DFT results

Task: estimate the GW (G0W0 from PBE) result for Mg₃PAs (Pmm2) (under biaxial strain of -1.5% in the (010) plane).
Answer: calculated minimum direct band gap 1.860 eV

Q: What does PBE give for sodium alanate (NaAlH₄) (I4̄m2)?
A: The ρ_calc is 1.226 g/cm^3, the mean nearest-neighbour (NN) spacing is 1.786 angstrom, the cell parameter a is 6.649 angstrom, the c lattice constant is 3.309 angstrom and the average distance from the Na site to its 8 nearest neighbors is 2.504 angstrom.
Experiment gives NaAlH4 (I41/a) a density of 1.24 g/cm³ (298 K).